Simulation summary

r2SCAN meta-GGA predicts that Li$_2$ZnSnSe$_2$S$_2$ (P2$_1$, no. 4) has a magnetic moment of 0.00 μB/atom.

r²SCAN+rVV10 gives Mg$_3$TeSe$_2$ (Cc, no. 9) a magnetic moment of 0.00 μB/atom.

r2SCAN meta-GGA gives Gd$_8$MnGa$_7$O$_{24}$ (P2$_1$/c, no. 14) (remark: the magnetic order is undecided) a magnetic moment of 0.00 μB/atom.

r²SCAN+rVV10 gives Cu$_2$HfI$_6$ (P$\bar{3}$, no. 147) a magnetic moment of 0.00 μB/atom.